Formula; Symmetry; Method; B_0 [GPa]
monoclinic Ca5Ge2N6; C2/m; r²SCAN; 93
rhombohedral Sr2IrAl; R3m; r2SCAN+rVV10; 31
ScZr2N3; P63mc; r²SCAN; 242
cubic MgIn6As4Se4; F-43m; r2SCAN+rVV10; 47
monoclinic TiSn3Ge4O16; P2; r²SCAN; 232
tetragonal InSn2Cl5; I4/mcm; r2SCAN+rVV10; 19
orthorhombic Y2AlTeSeBr3Cl2; Pcc2; r²SCAN; 10
trigonal NiW2S6; P-3m1; r2SCAN+rVV10; 56
AlMoO3; R3m; r2SCAN+U; 218
orthorhombic LaMn2NTe2; Pmmn; r²SCAN; 50
monoclinic TiWO4; P2_1/c; r2SCAN+rVV10; 212
Mg2AgB3; P-3m1; r²SCAN; 119
Zn2PdO3; P-4m2; r²SCAN; 159
Mg5SiO4; R-3m; r²SCAN; 134
orthorhombic Sr2NiH6; Cmce; r²SCAN; 46
rhombohedral Sr3Ni2O6; R-3c; r2SCAN+U; 128
orthorhombic NaGaSnO4; Pnma; r²SCAN; 138
cubic PdP3; Im-3; PBEsol; 125
tetragonal FeNi4; I4/m; r²SCAN; 211
tetragonal YAg2Zn2(AsO4)3; I4_1/acd; r²SCAN; 124
monoclinic MgRuSe4; P2_1/c; r²SCAN; 90
orthorhombic Y2CrO5; Pnma; r²SCAN; 144
Na2TaWO6; R32; r²SCAN; 150
trigonal Ac2O3; P-3m1; r²SCAN; 108
tetragonal ZnAl2SnN4; I-4; r²SCAN; 182
orthorhombic V2WO8; P2_12_12_1; r2SCAN+U; 43
hexagonal InS; P6_3mc; r2SCAN+rVV10; 31
cubic Y3GaC; Pm-3m; LDA; 88
monoclinic NbSI2; C2; r2SCAN+D4; 20
monoclinic RbKNi4Co2O12; C2/m; r2SCAN+U; 76
MgIn3SnP5; P21; r2SCAN+rVV10; 68
trigonal LiLa3Y3Al3Se14; P3; r2SCAN+rVV10; 54